DFT results

According to MACE-MPA-0 (machine-learned potential), ZnSiN2 (space group R3m) has a min. optical phonon freq. at Γ (imag. as negative) of 153.6 1/cm.